compound  symmetry  case  theory  remark  result
β-Ga2O3  C2/m  Si on Ga's site next to Zn on Ga's site, charge 0, at a 4-fold site of Ga, C1 symmetry, local vibrational mode: the 2nd highest of 4, mainly a stretch of O-Si  PBEsol at r2SCAN's lattice  its lab check passed, but had no case like this  ν_harm 852 cm⁻¹
bare Ru(0001)  -  band of the antisymmetric C-H stretch of CH3 bonded to N (10 modes per cell) at the reacting site after the step Ti(NMe2)4 → Ti(NMe2)3* + NMe2*, 1.0 nm² cell  r2SCAN+rVV10  such values missed their lab check in r2SCAN+rVV10; the product may have lower forms  intensity-weighted band centre (harmonic) 2978 cm⁻¹; anharmonic vibrational frequency in the Morse approximation 2841 cm⁻¹; harmonic frequency with H replaced by D 2206 cm⁻¹
amorphous Ga-Zn oxide (Ga:Zn = 5:1)  -  O atom (bonded to 3 Ga; 2.81 Å from the defect) at an O vacancy holding one H (charge +1; as H on metal; the missing O was bonded to 3 Ga; nearest metals Ga at 1.6 Å, Ga at 1.9 Å, Ga at 2.3 Å, Ga at 3.2 Å and Ga at 3.6 Å)  HSE06 on r2SCAN geometries  such values missed their lab check; a learned potential made the glass; includes a lasting rearrangement of the glass  ¹⁷O C_Q 6.00 MHz
an extra Co atom in amorphous SnO2  -  charge +3, mean over cells' lowest sites  r2SCAN  a learned potential made the glass  atoms-in-molecules (AIM) charge on Co 1.59 e; total spin moment of the cell 3 μB
antipolar Pbca ZrO2 (210) slab in vacuum (8 cation layers)  -  indexed on a 10.1 × 5.3 × 5.1 Å cell, with 3 H2O taken up on each face per 74 Å² cell  r2SCAN+rVV10  not checked against measurements  surface stress along the 5.08 Å cell edge (tensile positive) -1.12 N/m; surface stress f⊥ (perpendicular to the 5.08 Å cell edge, positive for tension) 0.50 N/m; magnitude of the surface shear stress along the 5.08 Å cell edge 0.00 N/m
HfN  Fm-3m  free-standing 1.69 nm thick (111) film, 13 atomic layers, both faces Hf-terminated  r2SCAN  magnetic here, unlike the bulk, perhaps spuriously; functionals differ widely on its moments  largest local magnetic moment on any atom 0.33 μB; lowest signed atom-resolved magnetic moment (positive along the largest moment) -0.03 μB; Σμ_i over all atoms in the 13-atom cell 0.62 μB
the reaction Ir(cod)(Cp)* + H* → Ir(cod)* + CpH* on Ir(211)  -  cod: 1,5-cyclooctadiene  harmonic transition-state theory on RPBE//rev-vdW-DF2  an adsorbate's ring lies on the surface, and has nearly left its metal; the saddle is only one stage's, and another may be higher; the barrier may be far too high, as the path may not begin at the reactant's lowest pose; DFT didn't follow the whole path  log₁₀(k1/s⁻¹), forward step, per site with θ = 1 for each adsorbed reactant, T = 200 °C -15.6; log₁₀(k1/s⁻¹), forward step, per site with θ = 1 for each adsorbed reactant, T = 300 °C -10.5; log₁₀(k1/s⁻¹), forward step, per site with θ = 1 for each adsorbed reactant, T = 400 °C -7.0
amorphous InGaZnO4  -  O atom (bonded to 1 Ga and 3 Zn; 2.94 Å from the defect) at an O vacancy with one H 2.2 Å away (charge -1; as H on metal; the missing O was bonded to 1 In, 1 Ga and 1 Zn; the metals nearest to the vacant site are In at 1.6 Å, Ga at 1.7 Å, Zn at 2.5 Å, Zn at 2.7 Å and Ga at 3.7 Å)  HSE06 on r2SCAN geometries  such values missed their lab check; a learned potential made the glass; metals trap two of the electrons, and in HSE06 such forms are almost never as stable as charge +1  ¹⁷O C_Q -2.28 MHz
clean zincblende ZnS(110)  -  etch step XeF2(g) → F (on 1 Zn) + XeF (on 1 S) (XeF2 breaking its Xe-F bond), 1.22 nm² cell  r2SCAN+rVV10  not checked against measurements  activation energy Ea, referenced to the adsorbed state 0.47 eV; transition state energy with respect to the separated reactants -0.19 eV; activation barrier in the reverse direction 0.39 eV
first intermediate in the aqueous cleavage of the Si-O bond of SiF3-OSiH3 (a cluster model of SiO2) by acetic acid  -  3 further explicit waters, etchant at 1 mol/L, associative path; at this point: adduct  B3LYP-D4/C-PCM  -  Si-O bond distance (bond to the leaving group) 1.639 Å
Rh(C2H4) adsorbed on Rh(100)  -  -  rev-vdW-DF2  -  q_Bader(ads) 0.08 e; change in work function due to adsorption of one adsorbate per 1.16 nm² -0.52 eV; highest unscaled harmonic adsorbate frequency ω_max 3108 cm⁻¹
amorphous multicomponent oxide with In, Ga and Zn cations in a mole ratio of 10:1:1  -  In atom (neighbours O at 2.10, 2.11, 2.13, 2.14 and 2.26 Å; nearest metal In at 3.15 Å; 4.48 Å from the defect) at an O vacancy (charge +1; the missing O was bonded to 2 In and 1 Ga; nearest metals In at 1.8 Å, In at 2.2 Å, Ga at 2.8 Å, In at 3.2 Å and In at 3.5 Å)  HSE06 on r2SCAN geometries  not checked against measurements; a learned potential made the glass; it may ionize in a larger cell; this method's Ga and In couplings were 30 to 70% too small in two measured radicals; the isotropic part lacks core polarization; this form is never the stable one in HSE06  ¹¹⁵In hyperfine tensor average (Axx + Ayy + Azz)/3 70.2 MHz; smallest-magnitude principal value of the ¹¹⁵In hyperfine tensor 67.7 MHz; ¹¹⁵In A-tensor principal value (middle by absolute value) 67.8 MHz; principal ¹¹⁵In hyperfine coupling constant of greatest magnitude 75.2 MHz
Zr on a Hf site at the (110) twin boundary of monoclinic HfO2  -  charge 0, one solute atom per 1.15 nm²  HSE06  not checked against measurements; the cut leaves faces that lie above the crystal's plain ones  ΔW_sep per solute atom (Rice-Wang), solute at the most stable site of either fracture surface, negative for embrittlement -0.13 eV
TiSi2  Cmcm  Pd on Si's site, the lowest of the inequivalent sites, rich limits set by the pure elements or spontaneous vacancies, ignoring other compounds  optB86b-vdW on r2SCAN geometries  not checked against measurements  solution energy of Pd under Ti-rich conditions, relative to bulk Pd -1.47 eV; solution energy of Pd under Si-rich conditions, relative to bulk Pd -0.62 eV
gas-phase protolysis Co(EtCp)2 + N2H4 → Co(NH2NH)(EtCp) + EtCpH  -  EtCpH: 1-ethylcyclopentadiene  transition-state theory with Eckart tunneling on ωB97M-V//ωB97X-D3(BJ)  this method missed its lab check on rates  decadic logarithm of the fraction of reactive collisions in the infinite-pressure limit at 100 °C -22.8; decadic logarithm of the fraction of reactive collisions in the infinite-pressure limit at 200 °C -19.2; decadic logarithm of the fraction of reactive collisions in the infinite-pressure limit at 300 °C -16.8; decadic logarithm of the fraction of reactive collisions in the infinite-pressure limit at 400 °C -15.1
aluminium nitride (AlN)  -  Sc_{Al}-Hf_{Al} complex, charge -1, spin 1, about Cs symmetry, nucleus: Al with 4 N at 1.80 to 1.91 Å, 3.2 Å from the atom with the most spin, mean of 2 alike  PBEsol on HSE06 geometries  -  e²qQ/h of ²⁷Al -4.20 MHz; Voronoi spin population of the atom 0.016 electrons